Simulation summary

Y4SiTe4 in I4/m was studied in r²SCAN, where its compression modulus equals 40 GPa. Au<sub>2</sub>Br<sub>2</sub>Cs<sub>3</sub>K in P4/mmm was studied in r2SCAN+rVV10, where its compression modulus equals 19 GPa. AlB<sub>4</sub>Fe<sub>3</sub>Mn<sub>2</sub> in Pmmm was studied in r²SCAN, where its compression modulus equals 224 GPa. C<sub>37</sub>W<sub>35</sub> in P-6m2 was studied in r²SCAN, where its compression modulus equals 398 GPa. Within r2SCAN+rVV10, BiRu<sub>3</sub>Sb<sub>5</sub> in Pmn2<sub>1</sub> is found to have a compression modulus of 127 GPa. Within r²SCAN, Cr<sub>6</sub>FeMn<sub>5</sub>N<sub>12</sub> in P4/mmm is found to have a compression modulus of 244 GPa. Ca<sub>2</sub>Li<sub>2</sub>MgSn<sub>2</sub>Te<sub>6</sub> in R-3m was studied in r2SCAN+rVV10, where its compression modulus equals 41 GPa. Within PBEsol, AsPt<sub>8</sub>Si<sub>7</sub>Ti<sub>8</sub> in F-43m is found to have a compression modulus of 177 GPa.